Simulation summary

compound & space group & system & method & remark & result & measured \\
\hline
PbHgSeTe & P3m1 & - & PBEsol & - & E_form -0.2 eV per atom & - \\
PbCa₄Te₅ & No. 139 & - & r²SCAN & - & hole effective mass mh* harmonically averaged over directions 0.184 m₀ & - \\
BaO (baria) & No. 194 & - & MS2 & - & calculated direct gap Eg,dir 2.485 eV & BaO (NaCl type, Fm-3m): smallest direct gap 3.98 eV (single crystal, 2 K, direct gap at X point) \\
ordered Ge₀.₂Si₀.₈C & No. 82 & - & HSE06 & - & calculated direct gap Eg,dir 2.995 eV & - \\
rutile VO2 & P42/mnm & at 10 GPa & r2SCAN+SOC & - & net spin moment 0.3 Bohr magnetons per atom & - \\
AlGa₂BP₄ & No. 160 & - & HSE06 & doubtful: it includes the strain energy of another functional's geometry & E_form -0.4 eV per atom & - \\
Sn₂AuPd₂ & No. 156 & - & PBEsol & - & calculated electronic band gap 0.0 eV & - \\
Nb₄B₂SnTe & No. 187 & - & LDA & - & density of electronic states g(E) within roughly 0.2 eV on either side of the Fermi level 0.411 states/eV per atom & - \\
La₂SrO₄ & No. 12 & - & rVV10 & without LO-TO splitting & top zone-centre optical mode 547 cm-1 & - \\
Al₂SrTe₄ & No. 97 & - & PBEsol & - & modulus of rigidity (Hill average) 17.31 GPa; Young's modulus (Voigt–Reuss–Hill average) 43.10 GPa; C11 39.52 GPa; C12 19.80 GPa; C13 16.77 GPa & - \\
AgNiMg₂ & No. 225 & cell parameters taken from Mg₂PtAg & PBEsol & - & net spin moment 0.0 Bohr magnetons per atom & - \\
LaTi2Ga2 & I4/mmm & - & PBEsol & - & V/N 21 A^3/atom & - \\